First-principles data

- NaGaSb4 (C2): r2SCAN+rVV10 net moment 0.00 μB per atom
- Li2In3Si2As (Imm2): r²SCAN net moment 0.00 μB per atom